{"formula": "B₃La₂Na₃O₉", "sg": "Amm2", "xc": "r²SCAN shifted to the HSE06 gap", "onset of direct absorption at 1 per μm [eV]": 6.00, "calculated onset above band gap [eV]": 0.52, "onset of direct absorption at 10 per μm [eV]": 6.83, "direct absorption at 589 nm [per μm]": 0.00, "efficiency of an ideal solar cell 0.5 μm thick by direct absorption [%]": 0.0}
{"formula": "As₂ClSe₂", "sg": "P-1", "xc": "r²SCAN+rVV10", "volume [Å³ per atom]": 29.1}
{"formula": "MnFe5", "sg": "Cmmm", "xc": "r2SCAN", "shear modulus [GPa]": 63.3, "Young's modulus [GPa]": 167, "Poisson ratio": 0.31, "density [g/cm³]": 7.53, "hydrostatic bulk modulus [GPa]": 149, "universal anisotropy index": 3.3}
{"formula": "BO₄ScSr", "sg": "Pnma", "xc": "r2SCAN", "electrons per atom (filled shells, Sc 3d)": 1.1, "band centre from the valence band top (filled shells, Sc 3d) [eV]": -2.45, "electrons per atom (filled shells, B 2p)": 1.0, "band centre from the valence band top (filled shells, B 2p) [eV]": -4.22, "electrons per atom (filled shells, O 2p)": 5.0, "band centre from the valence band top (filled shells, O 2p) [eV]": -2.31}
{"formula": "Ba₆PdSe₅", "sg": "C2/m", "xc": "r²SCAN+rVV10", "energy above hull [meV/atom]": 41, "cohesive energy [eV/atom]": 4.66, "density [g/cm³]": 5.14}
{"formula": "HfNiRhZn", "sg": "I-4m2", "xc": "r2SCAN", "bulk modulus [GPa]": 183}
{"formula": "Ga₃N₃Sc₄Zr₂", "sg": "C2/c", "xc": "r2SCAN", "states at the Fermi level [per eV per atom]": 0.37}
{"formula": "α-CrPO4-type Co₂FeO₁₂P₃Sr", "xc": "r²SCAN+U", "hole mass (along c) [m_e]": 2.1, "hole mass (along a) [m_e]": 5.0}